First-principles data

HSE06 ΔSCF on r2SCAN+rVV10 geometries run on clean α-Al2O3(0001), C atom (bonded to H and C, and to Al of the surface) of intact adsorbed C2H2, at a coverage of 0.73/nm² finished: EB(C 1s) (adsorbate-free surface E_vac = 0, calibrated to one experimental line) = 288.00 eV
HSE06 run on missing In atom near the interface of Al2O3 on In0.5Ga0.5As(001) terminated by cations, 6.4 Å into the In0.5Ga0.5As from interface 2, the lower cation-terminated (001) face of In0.5Ga0.5As against Al2O3, at a site bonded to 4 As (remark: one site in one model; the defect moves or rebonds away from this site) finished: M_tot (spin) for charge state 0 = 1 Bohr magnetons, shortest As-As distance across the vacancy in charge state 0 = 2.47 Å, highest Hirshfeld atomic spin density, on Ga, q = 0 = 0.20 Bohr magnetons
TASK on r2SCAN geometries run on diamond-structure Ge (Fd-3m) in which Be replaces 0.781% of the atoms (N_Be = 3.4×10²⁰ cm⁻³), periodically repeated neutral dopants, lattice constants fixed at the undoped r2SCAN values, no SOC, L-point conduction band edge (remark: not checked against measurements) finished: free-hole-to-acceptor ratio p/NA = 2
ωB97M-V/SMD//B3LYP-D4 run on the aqueous cleavage of the Si-O bond of SiF3-OTi(OH)3 (a cluster model of a silicate of Ti) by OH⁻, 3 further explicit waters, etchant at 1 mol/L, associative path (remark: this method missed its lab check; in ωB97M-V/SMD it lies below a neighboring minimum, so is no barrier from that side; includes the metal's uptake of water; the metal may hold too few waters; forms with a further bridge, which can be much lower, were left out) finished: ΔG(TS3, H transfer) vs. separated reactants at 25 °C = -46.1 kJ mol⁻¹
HSE06 run on In-site P near the Al2O3/InP(001) interface with indium-terminated InP, depth 3.0 Å into InP from interface 1 (top cation-terminated InP(001)/Al2O3 interface), bonded to 4 P (remark: one site in one model; a metastable level; includes a wider rearrangement of the stack; not converged with the cell's size; this method missed its lab check; includes rebonding) finished: trap energy ET − Ev in InP band-edge reference, vertical transition +1 → 0 = 1.24 eV, reorganization energy in the final charge state, q = +1 → 0 = 1.07 eV, ΔQ = (Σ mi ΔR_i²)^½ between charge states +1 and 0 = 27.0 amu^½ Å
r2SCAN+rVV10 run on zero-bias junction of FE Hf0.5Zr0.5O2(001) (Pca2_1) with N-terminated HfN(111) on both sides, t = 8 cation planes, cation-ordered alloy, rock-salt HfN strained to lattice-match the film, sharp single-domain model, P measured from the cubic fluorite phase, layers counted from the interface P points away from (remark: not checked against measurements; the electrode is strained by up to 5.3%; an electrode reconstructed) finished: DOS at the Fermi level in cation layer 1 = 0.00024 per eV per cation, DOS at the Fermi level in cation layer 2 = 1.9e-05 per eV per cation, DOS at the Fermi level in cation layer 3 = 1.3e-05 per eV per cation, DOS at the Fermi level in cation layer 4 = 0.00020 per eV per cation, DOS at the Fermi level in cation layer 5 = 0.00086 per eV per cation, DOS at the Fermi level in cation layer 6 = 0.015 per eV per cation
r2SCAN ΔSCF on r2SCAN+rVV10 geometries run on bare (111)-oriented copper surface, C atom (in C2H5N; bonded to 3 H and N) of the adsorbed product of the step NMe2* → MeN=CH2* + H* (earlier: NMe2 is adsorbed alone), at a coverage of 1.14/nm² (remark: its lab check passed, but had no case like this; the product may have lower forms) finished: C 1s core-level binding energy (CLBE, Fermi-level reference, aligned to one measured peak) = 285.99 eV
rev-vdW-DF2 run on β-Si3N4(0001) with 6.0 NH2/nm² and 6.0 NH/nm², band of the rock of NH2 bonded to two Si (one mode per cell) at the reacting site before the step N-MoF5* + N2H4 → N-MoF4(NHNH2)* + HF (earlier: MoF6 binds at N-H and loses F as HF; one surface proton had also moved), slab model with a cell area of 1.5 nm² (remark: not checked against measurements) finished: infrared intensity per cell for polarization perpendicular to the surface = 3.7 km/mol
LAK on r2SCAN geometries run on a-GaZnO (Ga:Zn = 5:1), O atom (bonded to 2 Ga; 3.99 Å from the defect) at an O vacancy with one H 3.9 Å away (charge -1; as H on metal; the missing O was bonded to 2 Ga and 2 Zn; the metals nearest to the vacant site are Ga at 1.4 Å, Ga at 1.7 Å, Ga at 2.1 Å, Ga at 3.0 Å and Ga at 3.6 Å) (remark: such values missed their lab check; a learned potential made the glass; metals trap two of the electrons) finished: ¹⁷O quadrupole coupling C_Q (eQV_zz/h) = 5.47 MHz
harmonic transition-state theory on RPBE//rev-vdW-DF2 run on breakdown of Ru(C2H5)Cl3 already adsorbed on Al/Ru-terminated RuAl(110) into RuCl3* and C2H5* (remark: further bonds break past the saddle) finished: log10(k1/s⁻¹), forward step, T = 200 °C = 6.3, log10(k1/s⁻¹), forward step, T = 300 °C = 7.4, log10(k1/s⁻¹), forward step, T = 400 °C = 8.2, lg(k_rev/s⁻¹) at 300 °C, site-normalised, unit coverages = 11.4
r2SCAN run on antiferrodistortive strontium titanium oxide, Pd atom occupying a Ti lattice site, charge 0, atom: Sr with 12 O at 2.66 to 2.87 Å and 1 Pd at 3.36 Å, 3.4 Å from the defect finished: ground-state q_Bader(Sr) = 1.63 e, Bader charge difference Δq of Sr (defective minus pristine crystal) = 0.00 e
r2SCAN+rVV10//rev-vdW-DF2 run on reaction SiCl4* → SiCl3* + Cl* on Si-terminated NbSi2(10-12) precovered with 3.3 N(CH3)2 per nm², periodic surface cell of 1.53 square nanometres (remark: the same calculation in rev-vdW-DF2 missed its lab check on clean surfaces' barriers; the search may have missed a lower arrangement of the layer) finished: barrier height from the adsorbed reactant to the transition state = 1.00 eV, transition-state energy referenced to the vapor-phase reactant = 0.52 eV, ΔETS relative to the clean surface (gas-phase reference for both) = 0.39 eV
DD-PBE0 on HSE06 geometries run on diamond (carbon), Mn substitutional, charge +1, spin 1, about C3v symmetry, nucleus: C with 4 C at 1.53 to 1.55 Å, 3.91 Å from the atom with the most spin, mean of 12 alike finished: A_iso(¹³C) = -0.80 MHz, ¹³C anisotropic hyperfine parameter b (A∥ = a + 2b) = -0.15 MHz, Voronoi spin population of the atom = -0.003 electrons
r2SCAN run on nickel monosilicide (NiSi) (No. 62), As-H pair (As on Si's site and interstitial H), MnP-type structure, 96-site supercell, separation 2.15 Å, 2 shared host neighbours, H with 3 Ni and 1 Si neighbours finished: relaxation volume change ΔV_rel on pairing = 0.6 Å³, maximum host-atom displacement = 0.17 Å, Bader charge on As = -0.13 e, shortest arsenic-nickel distance = 2.25 Å, off-center displacement of As = 0.11 Å, Bader charge on H = -0.36 e
DD-PBE0 run on F_O defect in a-In-Ga-O (In/Ga = 1/2), at an O site with original Ga–O bond lengths of 1.87, 1.88 and 2.04 Å, EF at the CBM, referenced to ½F2 and ½O2 (remark: a learned potential made the glass; not checked against measurements; one site in one model; includes a lasting rearrangement of the glass) finished: E_form, charge state +1 = 0.24 eV
HSE06 ΔSCF on r2SCAN+rVV10 geometries run on clean β-Ga2O3(010) surface, surface Ga atom (bonded to 3 O, and to Br of the adsorbate; 0.1 Å below the adsorbate-free surface's top heavy atom; Ga-O 1.76 to 1.87 Å, Ga-adsorbate Br 2.57 Å) beside reacted HBr (split into Br (on Ga) and H (on O)), at a coverage of 0.73/nm² (remark: its lab check passed, but had no case like this; the surface is metastable, as it has a lower form; its calibration, in a metal, may not carry over; other products may be lower) finished: EB(Ga 2p3/2) (adsorbate-free surface E_vac = 0, calibrated to one experimental line) = 1123.35 eV